Simulation summary

r²SCAN+rVV10 gives an N dangling bond bonded to two Si, close to the interface of Si3N4 on polar Al0.25Ga0.75N faces (1.8 Å into the amorphous Si3N4 from interface 2, the N face, (000-1), of Al0.25Ga0.75N against Si3N4, total charge 0, reaction: among the atoms of N• + H2, a step that breaks N-H and N-H and forms N-Si, N-H and Si-H) (remark: one path at one site in one model; a more direct path may be much lower; not checked against measurements) a forward barrier of 2.12 eV.

PBEsol ΔSCF on r²SCAN geometries gives an O atom (bonded to 1 Al at 1.87 Å and 3 Hf at 2.18 to 2.21 Å; bonded to the added Al; 4.4 Å into the monoclinic HfO2(010) from the electrode's outer plane) at Al on Hf's site (3.4 Å into the monoclinic HfO2(010) from the electrode's outer plane) in a stack of metal-insulator-metal stack of monoclinic (010) HfO2 with (001) TiN electrodes and an additional oxygen dose of 7.5 × 10¹⁴ atoms/cm² (remark: atoms' shifts narrowly missed their lab check; one small model of the interface; the oxide's binding energies are probably too high) a core-level O 1s binding energy (from the Fermi level, calibrated to one measured line) of 531.11 eV.

LDA + Kubo-Greenwood on PBEsol geometries gives vacancies created by randomly removing C atoms in TiC (titanium carbide) (Fm-3m, No. 225) (6% of C sites, equivalent to 2.9 per 100 total lattice sites, no thermal vibrations, isotropic average) (remark: not checked against measurements) a residual resistivity of 173 μΩ cm and a residual resistivity per defect concentration of 60 μΩ cm per % of sites.

r²SCAN+rVV10 predicts that HCl adsorbed on GaN(0001), with H on three in four of the top Ga atoms (coverage 0.95 per nm², reacted: split into Cl (on Ga) and H2 (with H from the surface, unbound), 1 Cl-H bond opened) (remark: not checked against measurements; the slab has an unscreened polarization field; other products may be lower) has a reactive adsorption energy from the gas (negative if exothermic) of -1.46 eV.

RPBE on rescaled r²SCAN geometries gives H bound to a monovacancy in Ir (iridium) (Fm-3m, No. 225) (H coordinated by 3 Ir) a binding energy of interstitial H to the vacancy (positive if they attract, without zero-point energy) of 0.88 eV and a binding energy of interstitial H to the vacancy (positive if they attract, with zero-point energy from r2SCAN) of 0.79 eV.

transition-state theory on ωB97M-V//r²SCAN+rVV10 predicts that tetrakis(dimethylamido)hafnium adsorbed on a full inhibitor layer of 2,2,6,6-tetramethyl-3,5-heptanedione (enol) (bound by Hthd + OH* → C11H19O2* + H2O; 1.4 per nm²) on amorphous SiO2 with 4.1 OH per nm² (1.45 nm² cell) (remark: not checked against measurements; one patch of a glass that a learned potential made; the reference layer relaxed to a lower form; the slab has a lower form; with estimated vibrations) has a Arrhenius activation energy of molecular desorption (250 °C) of 0.90 eV, a log10 of the rate constant of molecular desorption in s⁻¹ (150 °C) of 8.3, a log10 of the rate constant of molecular desorption in s⁻¹ (250 °C) of 10.4 and a log10 of the rate constant of molecular desorption in s⁻¹ (350 °C) of 11.8.

RPBE//r²SCAN+rVV10 gives the reaction Mg(Me2amd)* + H(Me2amd)(g) → Mg(Me2amd)2* + H* (on O) (Me2amd = N,N'-dimethylacetamidinate) at a top Mg atom (originally bonded to 5 O) on MgO(100) at zero adsorbate coverage (lateral cell area of 1.41 nm²) (remark: not checked against measurements; a state may be metastable) a reaction energy of the ligand's uptake of 0.94 eV.

ωB97X-D3(BJ) predicts that the transition state of the gas-phase oxidative addition Rh(C2H4)2(acac) + HCl → RhH(C2H4)2(acac)Cl (singlet path; acac: acetylacetonate) has a magnitude of the imaginary frequency of 670 cm-1 and a total Hirshfeld charge on the first reactant's atoms of 0.20 e.

B2GP-PLYP-D3(BJ)//ωB97X-D3(BJ) gives gaseous Ru(iPrCp)⁻ (triplet, anion of: (isopropylcyclopentadienyl)ruthenium) (remark: a ground state's spin is unsure) an electronic energy of the quintet relative to the triplet of 0.18 eV.

HSE06 on r²SCAN geometries predicts that an O atom (bonded to 2 In and 1 Ga; to 2 In and 2 Ga without the defect; 3.72 Å from the defect) at interstitial H (charge +1; as a hydroxyl; nearest metals Ga at 2.3 Å, In at 2.6 Å, Ga at 2.6 Å, Zn at 2.7 Å and Ga at 2.9 Å) in InGaZnO4 in the amorphous phase (remark: such values missed their lab check; a learned potential made the glass) has a quadrupole coupling C_Q of ¹⁷O of 3.65 MHz.

r²SCAN+rVV10//PBE0-D3(BJ) gives the gas-phase reaction AlH2(CH3) → AlH2 + CH3 (remark: not checked against measurements) a reaction enthalpy at 298 K of 319.1 kJ/mol.

rev-vdW-DF2//r²SCAN+rVV10 gives the reaction Mo(PhEt)2 → C16H19Mo* + H* (by C-H scission, on the surface's metal atoms; Mo(PhEt)2 = bis(ethylbenzene)molybdenum) at a full inhibitor layer of butanethiol (bound by BuSH → C4H9S* + ½ H2; 5.6 per nm²), less one molecule per cell, on bare TiN(100) (1.78 nm² cell) (remark: not checked against measurements; a structure isn't fully relaxed; from a constrained structure, not a true saddle; its electronic state is in doubt; the reference layer relaxed to a lower form) an activation barrier (from the adsorbed state) of 3.67 eV.

r²SCAN-D4//ωB97X-D3(BJ) gives gaseous SnMe3(NHMe) (name: trimethyl(methylamido)tin) (remark: not checked against measurements; the ion is at best metastable) an adiabatic electron affinity of -0.34 eV and an anion vertical detachment energy of 0.83 eV.

RPBE//rev-vdW-DF2 predicts that the reaction CH3C(CH)C(CH2)CH3* + O* → CH3C(C)C(CH2)CH3* + OH* on the Ru(0001) surface has an activation barrier from the separately adsorbed reactants of 1.42 eV.

r2SCAN gives an In atom (with a share of the trapped electrons; neighbours O at 2.07, 2.13, 2.18 and 2.28 Å; nearest metal Ga at 2.70 Å; 1.83 Å from the defect) at an O vacancy (charge 0; the missing O was bonded to 2 In, 1 Ga and 1 Zn; nearest metals Ga at 1.6 Å, In at 1.8 Å, Zn at 2.3 Å, In at 2.7 Å and In at 3.5 Å) in amorphous InGaZnO_x (In/Ga/Zn molar ratio 5/1/6) (remark: not checked against measurements; a learned potential made the glass; with the core hole its sign may differ) an initial-state In 1s binding-energy shift (relative to its element's mean in the defect-free film) of 0.10 eV and an initial-state In 1s binding-energy shift (relative to the same atom without the defect) of -0.03 eV.

HSE06 (partly with r²SCAN force constants) + T-matrix gives Au(Si) in 4H-silicon carbide (4H polytype, hexagonal silicon site, q = -1, 2 unpaired spins) (remark: not checked against measurements; the defect's scattering is probably a little low; a weak resonance can come from the cell's size; leaves out scattering by the defect's spin or reorientation; from a small supercell, whose images affect the defect strongly; the force constants are rough) a resonant phonon-scattering frequency of 2.6 THz.